Tm2Mn4NiB4 (C2/m) by DFT-PBE => heat of formation -0.32 eV atom⁻¹
MoCrGe2S2 (P2/m) by DFT-PBE (remark: not the ground state; doubtful: it includes the strain energy of another functional's geometry) => heat of formation -0.09 eV atom⁻¹
CoCu3 (R-3m) by PET-OMat-S (machine-learned potential) => heat of formation 0.07 eV atom⁻¹
HfTaTi2Si4 (Pmmm) by DFT-r2SCAN (remark: doubtful: it includes the strain energy of another functional's geometry) => heat of formation -0.41 eV atom⁻¹
SnSi3C4 (Cm) by DFT-PBEsol => heat of formation 0.09 eV atom⁻¹
Ta5VC3N3 (Imm2) by DFT-PBE (remark: doubtful: it includes the strain energy of another functional's geometry) => heat of formation -0.77 eV atom⁻¹
WMoIrPt (Pmm2) by MACE-MPA-0 (machine-learned potential) => heat of formation -0.30 eV atom⁻¹
ScCoH2 (Pmmm) by DFT (LDA) (remark: doubtful: it includes the strain energy of another functional's geometry) => heat of formation -0.38 eV atom⁻¹
NbSiC2 (P3m1) by DFT-PBEsol (remark: doubtful: it includes the strain energy of another functional's geometry) => heat of formation 0.03 eV atom⁻¹
TaNbP2 (Imm2) by DFT (LDA) => heat of formation -1.07 eV atom⁻¹
Zr4S3Se5 (P3m1) by SevenNet-l3i5 (machine-learned potential) (remark: doubtful: it includes the strain energy of another functional's geometry) => heat of formation -1.24 eV atom⁻¹
InAlN2 (Cm) by DFT-PBEsol (remark: doubtful: it includes the strain energy of another functional's geometry) => heat of formation -0.70 eV atom⁻¹
ZrTiIr4 (F-43m) by DFT-PBEsol => heat of formation -0.53 eV atom⁻¹
CdIn2HfO6 (P-6m2) by DFT-r2SCAN => heat of formation -2.00 eV atom⁻¹
NiAgCu2 (P2) by DFT-r2SCAN (remark: doubtful: it includes the strain energy of another functional's geometry) => heat of formation 0.18 eV atom⁻¹
rock-salt SnP by DFT-r2SCAN (remark: doubtful: it includes the strain energy of another functional's geometry) => heat of formation -0.01 eV atom⁻¹